DFT results

La4BiSb2As (P2/m), 121Sb Mössbauer spectrum | r²SCAN+rVV10 | average Mössbauer isomer shift (IS) referenced to InSb: 1.04 mm/s